Formula	System	Functional	Remark	+2/+1 CTL referenced to the 4H-SiC VBM [eV]
C interstitial near the SiO$_{2}$/4H-SiC(11-20) interface	0.9 Å into the amorphous SiO2 from interface 1, bonded to 1 C + 1 O at charge +2, bonded to 1 O at charge -2	HISS	one site in one model; a metastable level in HSE06; includes a wider rearrangement of the stack; the same calculation in HSE06 missed its lab check	1.26